First-principles data

compound, symmetry, functional, remark, ΔEf [eV atom⁻¹]
Hg2Zn4S3Se3, P3m1, r2SCAN+D4, doubtful: it includes the strain energy of another functional's geometry, -0.66
monoclinic Ag2 Ge1 S3 Te1 Zn1, Cm, hybrid DFT (HSE06), -, -0.40
Al2NP, Cm, DFT (LDA), doubtful: it includes the strain energy of another functional's geometry, -0.93
monoclinic Cd1 Li2 Se1 Si1 Te3, Cm, SevenNet-l3i5 (machine-learned potential), -, -0.62
hexagonal Ag1 Bi1 Pb1, P6_3mc, PET-OMAD-S (machine-learned potential), -, 0.06
hexagonal Ge1 Ti1 V1, P-62m, WC, doubtful: it includes the strain energy of another functional's geometry, -0.51
monoclinic In2 N4 Sc1 Y1, Cm, vdW-DF2, doubtful: it includes the strain energy of another functional's geometry, -0.85
Si3Ni2, I4/mmm, r2SCAN+rVV10, -, -0.11
In3Ga3As4Sb2, P3m1, DFT (r2SCAN), -, -0.31
monoclinic ordered Ba0.5Ca0.5As6, Pm, DFT (r2SCAN), doubtful, -0.23
tetragonal Cr2 Pt3, I4/mmm, PET-OMat-S (machine-learned potential), -, -0.21
cubic Cu6 In2 N1, Fm-3m, DFT-PBEsol, -, 0.20
trigonal Ga1 I1 O6 Pb1, P312, SCAN, -, -1.16
tetragonal Ni1 Pd1 Si2 Zr1, I-4m2, RPA@PBEsol, doubtful: it includes the strain energy of another functional's geometry, -0.75
hexagonal Ge2 P1 Ti3 Zr3, P-62m, r2SCAN+SOC, -, -1.02
monoclinic Ca4 S3 Se2 Sr2 Te1, C2, PET-MAD-S 1.6 (machine-learned potential), -, -2.32